baddeleyite-type HfO₂, S substitutional on O (SO); HSE06; total magnetisation (charge state +4) 0 Bohr magnetons; total magnetisation (charge state +2) 0 Bohr magnetons; total magnetisation (charge state 0) 0 Bohr magnetons; total magnetisation (charge state -1) 1 Bohr magnetons